Calculated properties

compound & space group & case & theory & δ_IS (Sb, rel. to InSb) [mm/s] & electric quadrupole interaction parameter eQV_zz for antimony [mm/s] & V_zz at the Sb nucleus [×10²¹ V/m²] & EFG asymmetry (Sb) \\
\hline
Al2SbP & I-42d & 121Sb Mössbauer spectrum & r2SCAN+rVV10 & 1.58 & 0.71 & -1.63 & 0.00 \\
CsNa2SbO4 & No. 121 & Sb-121 Moessbauer spectrometry & r2SCAN meta-GGA & 6.13 & 0.86 & -1.96 & 0.00 \\
Ag2Au9Sb & No. 123 & Sb-121 Moessbauer spectrometry & r2SCAN meta-GGA & -3.51 & -3.58 & 8.17 & 0.00 \\
Cu2ZnSbS4 & No. 121 & Sb-121 Moessbauer spectrometry & r2SCAN meta-GGA & -5.61 & -1.41 & 3.21 & 0.00 \\
La4Bi2SbAs & No. 10 & Sb-121 Moessbauer spectrometry & r2SCAN+rVV10 & 1.06 & 0.34 & -0.77 & 0.49 \\
CuSb2S4 & No. 227 & Sb-121 Moessbauer spectrometry & r2SCAN meta-GGA & -7.11 & 1.18 & -2.69 & 0.00 \\
YbFe4Sb12 & No. 204 & Sb-121 Moessbauer spectrometry & r2SCAN meta-GGA & -0.66 & 7.79 & -17.8 & 0.41 \\
GaZrSbO6 & No. 102 & Sb-121 Moessbauer spectrometry & r2SCAN meta-GGA & 8.36 & 1.87 & -4.27 & 0.12 \\
CrRhSbO6 & No. 102 & Sb-121 Moessbauer spectrometry & r2SCAN meta-GGA & 7.39 & -2.64 & 6.03 & 0.41 \\
SrPd4SbAs2 & No. 123 & Sb-121 Moessbauer spectrometry & r2SCAN meta-GGA & 1.44 & -3.17 & 7.23 & 0.00 \\
La3Co3Sb & No. 11 & Sb-121 Moessbauer spectrometry & r2SCAN meta-GGA & 1.18 & 2.61 & -5.96 & 0.32 \\
TlSbO4 & No. 65 & Sb-121 Moessbauer spectrometry & r2SCAN meta-GGA & 7.65 & -5.51 & 12.6 & 0.60 \\
Pd5SnSb & No. 123 & Sb-121 Moessbauer spectrometry & r2SCAN meta-GGA & 1.85 & 1.56 & -3.56 & 0.00 \\
Bi2CuSbO6 & P21/c & 121Sb Mössbauer spectrum & r2SCAN meta-GGA & 7.30 & -4.20 & 9.57 & 0.34 \\
Y10Ga3Sb3 & No. 189 & Sb-121 Moessbauer spectrometry & r2SCAN meta-GGA & 1.59 & -4.39 & 10.0 & 0.39 \\
Ba2YbSbO6 & No. 225 & Sb-121 Moessbauer spectrometry & r2SCAN meta-GGA & 8.38 & 0.04 & -0.087 & 0.00 \\
Ca2SbF & No. 64 & Sb-121 Moessbauer spectrometry & r2SCAN+rVV10 & 1.45 & 1.91 & -4.35 & 0.25 \\
SrPt2Sb2 & No. 12 & Sb-121 Moessbauer spectrometry & r2SCAN meta-GGA & 0.33 & -7.67 & 17.5 & 0.21 \\
BaRhIrSb2 & No. 119 & Sb-121 Moessbauer spectrometry & r2SCAN+rVV10 & 1.11 & 2.28 & -5.19 & 0.04 \\
TiPt5Sb & P4/mmm & 121Sb Mössbauer spectrum & r2SCAN meta-GGA & 1.99 & 1.64 & -3.73 & 0.00 \\
Sn3SbF9 & No. 57 & Sb-121 Moessbauer spectrometry & r2SCAN meta-GGA & -6.40 & 15.18 & -34.6 & 0.01 \\
Ca6Sb2AsP & No. 14 & Sb-121 Moessbauer spectrometry & r2SCAN+rVV10 & 1.31 & 2.13 & -4.86 & 0.41 \\
Tm5Sb3 & P63/mcm & 121Sb Mössbauer spectrum & r2SCAN+rVV10 & 1.78 & -2.80 & 6.38 & 0.13 \\
Ti2FeCoSb2 & P-4m2 & 121Sb Mössbauer spectrum & r2SCAN meta-GGA & 2.90 & 1.18 & -2.69 & 0.51 \\